| Compound | Space group | System | Method | Remark | Result |
|---|---|---|---|---|---|
| (110) Cr1 Pt5 surface | P4/mmm | 3.8 Å thick | r2SCAN | doubtful | work function 5.5 eV |
| Cl2 Cr1 F4 La1 | I4/mmm | - | r2SCAN | - | net magnetic moment 0.4 μB/atom |
| Au1 In1 Y1 | P31m | - | PBEsol | - | density of states within about 0.4 eV of the Fermi level 0.420 states/eV per atom |
| (100) Mg2 N2 Zn1 surface | C2/m | 4.6 Å thick | r2SCAN | - | computed band gap 0.0 eV |
| ilmenite-type ZnSnO3 | R-3 | (0001) surface, 4.7 Å film | MACE-MPA-0 (machine-learned potential) | - | surface energy 0.4 J/m2 |
| Nb2 Ru1 Si2 | C2/m | V_Si[0], 30-atom supercell, referenced to the pure elements | r2SCAN+D3(BJ) | - | formation energy 3.9 eV |
| Ag1 O1 S1 Sb1 | P4/nmm | - | r2SCAN+D3(BJ) | - | volume 17 Å³/atom |
| P1 S8 V4 | F-43m | In_V, 1 out of 8 | r2SCAN | - | density of states within about 0.4 eV of the Fermi level 0.384 states/eV per atom; spin polarisation near the Fermi level 0.57 %; largest spin moment on one atom 1.346 μB |
| ordered Mg0.5Zn0.5La2 | P4/mmm | V_Zn[0], 24-atom supercell, referenced to the pure elements | r2SCAN+SOC | doubtful: it includes the strain energy of another functional's geometry | formation energy 1.2 eV |
| Cu1 Nb12 Pb3 | Fm-3 | - | PET-MAD-S 1.6 (machine-learned potential) | - | shear modulus (Hill average) 49.29 GPa; Young's modulus (Hill average) 131.5 GPa; highest zone-centre vibration of the computed cell 206.5 cm⁻¹; energy of mixing from Nb3Cu and Nb3Pb in the Pm-3n structure 13.58 meV/atom; Poisson's ratio (Hill average) 0.334; longitudinal speed of sound in a polycrystal 4.451 km/s |
| Sn1 Te2 | R-3m | 2D form, 1 layer thick | rev-vdW-DF2 | - | work function 5.2 eV |
| BeZn2Te3 | - | (100) film, about 8 Å thick ({110} on the underlying cubic axes), with O for the outermost Te | PBEsol | - | ionization energy 6.1 eV |
| KMnO4 | Pnma | (001) surface, 7.4 Å film | HSE06 | - | ionization energy 8.7 eV |
| Co3NiSi2 | Pmn21 | - | r2SCAN | - | density of states within about 0.4 eV of the Fermi level 0.467 states/eV per atom; spin polarisation near the Fermi level -22.05 %; largest spin moment on one atom 1.090 μB |
| Sc4GeCBi | P21/m | neutral Ge interstitial, 28-atom cell | HSE06 | - | density of states within about 0.4 eV of the Fermi level 0.346 states/eV per atom |
| (001) Al1 O4 Sr2 surface | I4/mmm | 12.4 Å thick | r2SCAN | - | work function 4.2 eV |
| Sc6InN7 | R-3 | neutral O interstitial, 28-atom cell | r2SCAN | - | largest shift of a host atom 0.411 Å |
| (100) Cd1 Cs2 Ge1 Te4 surface | I-42m | 9.0 Å thick | HISS+SOC | - | computed band gap 2.1 eV |
| (10-11) Nb4 Rh1 surface | R-3m | 11.4 Å thick | HISS | doubtful: it includes the strain energy of another functional's geometry | surface energy 3.0 J/m2 |
| α-Y2Si2O7 | - | V_O[0] (site 2 of 14), 44-site supercell | HSE06 | - | computed widest gap near the Fermi level 4.022 eV; computed gap between filled and empty levels 4.022 eV |
| Au1 Cu2 S4 Si1 | I-42m | - | r2SCAN | - | lattice constant a 5.422 Å; lattice constant c 10.09 Å |
| (100) Ir1 Si3 Th1 surface | I4mm | 6.4 Å thick | HSEsol | - | density of states within about 0.2 eV of the Fermi level 0.433 states/eV per atom |
| AuAg5Zn6 | C2/m | - | r2SCAN | - | computed band gap 0.0 eV |
| VIr7 | Fm-3m | - | HSE06 | - | density of states within about 0.4 eV of the Fermi level 0.610 states/eV per atom |